Relaxed structures from a DFT study of these cases:
- atomic Cl on the Si-terminated Mo3Si(110) surface; 1.5 Cl atoms/nm²
- subsurface interstitial Cl under the Si-terminated Mo3Si(110) surface; 1.5 Cl atoms/nm²

They can include metastable forms, forms that only their symmetry keeps from distorting, and reference structures, such as a clean host or a free molecule. Many lattices were held, and may come from another functional. Learned potentials proposed many of the starting structures, and made any amorphous part.

A slab (1 Cl, 36 Mo and 16 Si atoms), relaxed in rev-vdW-DF2 with the first 16 atoms held:
53
Lattice="8.4742 0 0 -2.8247 7.9895 0 0 0 23.9" pbc="T T F"
Si 0 0 5.5
Si 4.237 0 5.5
Si -1.412 3.995 5.5
Si 2.825 3.995 5.5
Mo 6.356 1.498 6.365
Mo 0.706 2.497 6.365
Mo 0.706 5.493 6.365
Mo 3.531 6.491 6.365
Mo 2.119 0 7.23
Mo 3.531 1.997 7.23
Mo 4.943 3.995 7.23
Mo -2.119 5.992 7.23
Mo 7.768 0.499 8.095
Mo -0.706 3.495 8.095
Mo 2.119 4.494 8.095
Mo 2.119 7.49 8.095
Si 1.409 1.998 8.933
Si 5.652 1.997 8.931
Si 0.002 5.992 8.932
Si 4.237 5.994 8.931
Mo 3.512 0.512 9.834
Mo 3.55 3.483 9.835
Mo 6.34 4.509 9.834
Mo -2.098 7.479 9.833
Mo 6.355 0.001 10.672
Mo -0.707 1.999 10.676
Mo 0.708 3.995 10.66
Mo 2.119 5.994 10.666
Mo 4.951 2.492 11.55
Mo 4.938 5.501 11.548
Mo 2.112 1.504 11.552
Mo -0.7 6.49 11.554
Si 0.001 0 12.414
Si 4.232 0.006 12.425
Si -1.4 3.992 12.421
Si 2.821 3.993 12.41
Mo 6.436 1.457 13.282
Mo 0.636 2.559 13.271
Mo 0.778 5.423 13.276
Mo 3.442 6.548 13.263
Mo 3.53 2.001 14.13
Mo 4.935 4 14.078
Mo 6.357 5.986 14.108
Mo -0.696 7.988 14.119
Mo 7.86 0.416 15.019
Mo -0.826 3.605 15.094
Mo 2.195 4.442 15.079
Mo 2.082 7.532 15.1
Si 4.181 6.023 15.64
Si 5.659 1.947 15.679
Si 1.325 2.05 15.653
Si 0.075 5.962 15.653
Cl 6.496 3.084 17.435

A slab (1 Cl, 36 Mo and 16 Si atoms), relaxed in rev-vdW-DF2 with the first 16 atoms held:
53
Lattice="8.4742 0 0 -2.8247 7.9895 0 0 0 23.9" pbc="T T F"
Si 0 0 5.5
Si 4.237 0 5.5
Si -1.412 3.995 5.5
Si 2.825 3.995 5.5
Mo 6.356 1.498 6.365
Mo 0.706 2.497 6.365
Mo 0.706 5.493 6.365
Mo 3.531 6.491 6.365
Mo 2.119 0 7.23
Mo 3.531 1.997 7.23
Mo 4.943 3.995 7.23
Mo -2.119 5.992 7.23
Mo 7.768 0.499 8.095
Mo -0.706 3.495 8.095
Mo 2.119 4.494 8.095
Mo 2.119 7.49 8.095
Si 1.412 1.998 8.932
Si 5.652 1.997 8.931
Si 0.001 5.989 8.931
Si 4.239 5.991 8.931
Mo 3.516 0.51 9.834
Mo 3.551 3.484 9.832
Mo 6.337 4.507 9.837
Mo -2.101 7.475 9.832
Mo -0.705 1.997 10.668
Mo 0.707 3.994 10.668
Mo 2.122 5.991 10.66
Mo 3.533 7.987 10.66
Mo 2.116 1.5 11.549
Mo 4.949 2.493 11.549
Mo -0.701 6.487 11.549
Mo 4.925 5.506 11.56
Si -1.411 3.994 12.421
Si 2.83 3.993 12.414
Si -2.821 7.985 12.414
Si 1.427 7.979 12.413
Mo 6.42 1.415 13.266
Mo 0.631 2.55 13.263
Mo 0.806 5.461 13.267
Mo 3.439 6.555 13.281
Mo 3.549 1.984 14.116
Mo 4.948 3.992 14.104
Mo -2.113 5.988 14.105
Mo -0.688 7.977 14.116
Mo 7.85 0.445 15.056
Mo -0.748 3.527 15.08
Mo 2.198 4.434 15.056
Mo 1.949 7.612 15.235
Si 1.367 2.028 15.639
Si 5.739 1.99 15.635
Si 0.038 5.911 15.636
Si 4.171 6.039 15.639
Cl 1.76 7.74 17.632

A slab (1 Cl, 36 Mo and 16 Si atoms), relaxed in rev-vdW-DF2 with the first 16 atoms held:
53
Lattice="8.4742 0 0 -2.8247 7.9895 0 0 0 23.9" pbc="T T F"
Si 0 0 5.5
Si 4.237 0 5.5
Si -1.412 3.995 5.5
Si 2.825 3.995 5.5
Mo 6.356 1.498 6.365
Mo 0.706 2.497 6.365
Mo 0.706 5.493 6.365
Mo 3.531 6.491 6.365
Mo 2.119 0 7.23
Mo 3.531 1.997 7.23
Mo 4.943 3.995 7.23
Mo -2.119 5.992 7.23
Mo 7.768 0.499 8.095
Mo -0.706 3.495 8.095
Mo 2.119 4.494 8.095
Mo 2.119 7.49 8.095
Si 5.654 1.979 8.937
Si 0.015 5.994 8.927
Si 4.242 5.988 8.926
Si 1.429 1.986 8.96
Mo 3.562 3.478 9.809
Mo 6.355 4.491 9.815
Mo -2.104 7.471 9.818
Mo 3.486 0.527 9.905
Mo 2.136 5.993 10.647
Mo -0.68 1.975 10.666
Mo 0.737 3.98 10.657
Mo 3.544 7.971 10.659
Mo -0.692 6.468 11.52
Mo 4.975 2.465 11.551
Mo 4.985 5.468 11.553
Mo 2.059 1.539 11.681
Si 2.908 4.012 12.341
Si -1.321 3.903 12.387
Si -2.803 7.977 12.403
Si 1.422 7.984 12.42
Mo 0.817 5.494 13.221
Mo 3.5 6.513 13.226
Mo 6.421 1.38 13.273
Cl 1.012 2.65 13.993
Mo 4.95 3.896 14.103
Mo 6.377 5.913 14.076
Mo -0.702 7.864 14.105
Mo 3.636 1.907 14.155
Mo -0.865 3.601 14.932
Mo 2.21 4.447 14.993
Mo 7.876 0.25 15.096
Mo 2.095 7.498 15.108
Si 4.184 5.919 15.638
Si 5.841 1.906 15.699
Si 0.09 5.877 15.683
Mo 1.097 1.678 16.025
Si 3.132 0.441 16.504

A slab (1 Cl, 36 Mo and 16 Si atoms), relaxed in rev-vdW-DF2 with the first 16 atoms held:
53
Lattice="8.4742 0 0 -2.8247 7.9895 0 0 0 23.9" pbc="T T F"
Si 0 0 5.5
Si 4.237 0 5.5
Si -1.412 3.995 5.5
Si 2.825 3.995 5.5
Mo 6.356 1.498 6.365
Mo 0.706 2.497 6.365
Mo 0.706 5.493 6.365
Mo 3.531 6.491 6.365
Mo 2.119 0 7.23
Mo 3.531 1.997 7.23
Mo 4.943 3.995 7.23
Mo -2.119 5.992 7.23
Mo 7.768 0.499 8.095
Mo -0.706 3.495 8.095
Mo 2.119 4.494 8.095
Mo 2.119 7.49 8.095
Si 1.425 2.011 8.92
Si 5.596 2 8.887
Si 0.026 5.954 8.958
Si 4.22 6 8.955
Mo 3.576 0.498 9.843
Mo 6.303 4.558 9.829
Mo -2.003 7.388 9.786
Mo 3.563 3.477 9.859
Mo 7.511 2.205 10.517
Mo 0.727 3.978 10.706
Mo 2.123 5.969 10.712
Mo 3.468 7.981 10.672
Cl 0.246 0.706 11.629
Mo 2.368 1.539 11.624
Mo 4.965 2.504 11.635
Mo 4.93 5.42 11.634
Mo -0.656 6.408 11.634
Si 2.817 3.947 12.497
Si 7.057 3.961 12.514
Si 1.437 7.937 12.513
Si 5.51 7.442 13.227
Mo 6.384 1.384 13.395
Mo 0.643 2.523 13.394
Mo 0.785 5.346 13.398
Mo 3.342 6.41 13.404
Mo 3.519 1.909 14.241
Mo 4.915 3.879 14.236
Mo -0.64 7.852 14.3
Mo -1.988 5.698 14.46
Mo -0.746 3.421 15.221
Mo 2.197 4.32 15.228
Mo 2.044 7.464 15.247
Mo 7.77 0.423 15.344
Si 1.371 1.908 15.779
Si 5.68 1.886 15.78
Si 4.171 5.939 15.802
Si 0.17 5.824 15.858

A slab (1 Cl, 36 Mo and 16 Si atoms), relaxed in rev-vdW-DF2 with the first 16 atoms held:
53
Lattice="8.4742 0 0 -2.8247 7.9895 0 0 0 23.9" pbc="T T F"
Si 0 0 5.5
Si 4.237 0 5.5
Si -1.412 3.995 5.5
Si 2.825 3.995 5.5
Mo 6.356 1.498 6.365
Mo 0.706 2.497 6.365
Mo 0.706 5.493 6.365
Mo 3.531 6.491 6.365
Mo 2.119 0 7.23
Mo 3.531 1.997 7.23
Mo 4.943 3.995 7.23
Mo -2.119 5.992 7.23
Mo 7.768 0.499 8.095
Mo -0.706 3.495 8.095
Mo 2.119 4.494 8.095
Mo 2.119 7.49 8.095
Si 1.407 2.024 8.931
Si 5.616 2.006 8.937
Si 0.105 5.92 8.93
Si 4.206 5.989 8.945
Mo -1.874 7.272 9.594
Mo 3.514 0.535 9.868
Mo 3.53 3.487 9.862
Mo 6.289 4.506 9.859
Mo 7.618 2.217 10.641
Mo 6.211 0.05 10.662
Mo 0.705 4.024 10.721
Mo 2.128 6.006 10.734
Cl 0.016 0.215 11.362
Mo 2.118 1.544 11.631
Mo 4.906 5.449 11.645
Mo -0.64 6.436 11.605
Mo 4.879 2.541 11.662
Si 4.218 0.03 12.515
Si 2.777 4.008 12.519
Si 7.02 4.006 12.53
Mo 6.337 1.495 13.414
Mo 0.578 2.564 13.438
Mo 0.752 5.451 13.381
Mo 3.415 6.556 13.417
Si 8.321 0.01 13.472
Mo 3.465 2.026 14.239
Mo 4.877 4.016 14.258
Mo -2.085 5.907 14.336
Mo -0.655 7.975 14.326
Mo -0.823 3.552 15.238
Mo 2.173 4.436 15.221
Mo 2.008 7.563 15.225
Mo 7.672 0.555 15.666
Si 1.31 2.046 15.849
Si 5.612 2.007 15.793
Si 0.088 5.921 15.817
Si 4.137 6.056 15.843

A slab (1 Cl, 36 Mo and 16 Si atoms), relaxed in rev-vdW-DF2 with the first 16 atoms held:
53
Lattice="8.4742 0 0 -2.8247 7.9895 0 0 0 23.9" pbc="T T F"
Si 0 0 5.5
Si 4.237 0 5.5
Si -1.412 3.995 5.5
Si 2.825 3.995 5.5
Mo 6.356 1.498 6.365
Mo 0.706 2.497 6.365
Mo 0.706 5.493 6.365
Mo 3.531 6.491 6.365
Mo 2.119 0 7.23
Mo 3.531 1.997 7.23
Mo 4.943 3.995 7.23
Mo -2.119 5.992 7.23
Mo 7.768 0.499 8.095
Mo -0.706 3.495 8.095
Mo 2.119 4.494 8.095
Mo 2.119 7.49 8.095
Si 1.413 1.993 8.927
Si 5.643 2.011 8.918
Si 0.004 5.996 8.926
Si 4.244 5.99 8.929
Mo 3.555 3.483 9.832
Mo 6.348 4.51 9.835
Mo 3.508 0.512 9.857
Mo -2.09 7.477 9.861
Mo 6.31 0.009 10.596
Mo 7.743 2.024 10.657
Mo 0.713 3.987 10.651
Mo 2.138 5.961 10.673
Mo 2.104 1.58 11.542
Mo -0.633 6.418 11.542
Mo 4.966 2.505 11.566
Mo 4.946 5.495 11.573
Si 5.39 7.968 12.257
Si 4.385 0.013 12.404
Si -1.413 4.018 12.443
Si 2.854 3.984 12.428
Mo 6.463 1.445 13.313
Mo 0.605 2.615 13.313
Mo 0.841 5.39 13.301
Mo 3.477 6.531 13.303
Cl 1.837 0.036 13.463
Mo 4.948 3.991 14.115
Mo 3.449 1.93 14.177
Mo -2.033 6.038 14.247
Mo -0.844 3.542 15.093
Mo 2.29 4.436 15.076
Mo 1.973 7.556 15.109
Mo 7.749 0.485 15.216
Mo 2.281 0.039 15.727
Si 5.651 1.958 15.673
Si 4.221 6.035 15.688
Si 0.182 5.719 15.832
Si 1.209 2.236 15.876
